DFT results

Within TPSS, HfCo2Si2 (I4/mmm) is found to have a mean density of states in a window of roughly ±0.2 eV centred on E_F of 0.466 states/eV per atom. Within rigid-ion Morse (force field), Ba2ZrSnO6 (P4/mmm) (+1% biaxial strain in the (001) plane) is found to have an elastic strain energy of 3.147 meV atom⁻¹ and a ⟨σ_∥⟩ (tension positive) of 3.405 GPa.